thermal ALD of ScSi on Sc/Si-terminated ScSi(010) (axes c < a < b) from ScCp3, then Si2Cl6, then H2, doses: 10 Pa for 2 s then 100 Pa for 10 s then 100 Pa for 10 s, with 5 s purges by a mean-field microkinetic model on r2SCAN+rVV10//rev-vdW-DF2 (worse than guessing on published processes) (remark: this model missed its lab check; the model has no silicide that is richer in Si; the precursor already loosens a ligand as it lands; the model has no sink for the precursor's carbon, so any that stays limits growth; some by-products' volatility is assumed; no growth of ScSi, with solid SiC favoured; that may be false, as this functional puts deposition too far uphill) => net number of Sc atoms deposited per unit area per cycle at 200 °C 0.00 atoms/nm², net number of Sc atoms deposited per unit area per cycle at 300 °C 0.00 atoms/nm², net number of Sc atoms deposited per unit area per cycle at 400 °C 0.00 atoms/nm²